DFT results

| crystal | space group | case | method | result |
|---|---|---|---|---|
| In2Cu2PdNiTi2 | #115 | - | r²SCAN | Vzz(In) 1.02 ×10²¹ V/m²; asymmetry parameter η of the In EFG tensor 0.20; magnitude of e²qQ/h at the In site 19.0 MHz; highest NQR transition frequency for In 3.16 MHz |
| PuSb4O12 | #204 | 121Sb Mössbauer spectrum | r²SCAN | antimony isomer shift referenced to InSb 8.59 mm/s; Sb quadrupole coupling constant 2.40 mm/s; Vzz(Sb) -5.47 ×10²¹ V/m²; asymmetry parameter η of the Sb EFG tensor 0.00 |